HSE predicts that an added F atom (bonded to 1 Si at 1.67 Å; 0.6 Å into the amorphous SiO2 from the interface) at a regular Si-Si bond with added F (charge -1; 0.3 Å into the amorphous SiO2 from the interface) in a stack of SiO2/Si(001) interface (remark: one small model of the interface; the passivant doesn't stay bonded at the defect) has a ground-state IAO charge of F of -0.59 e.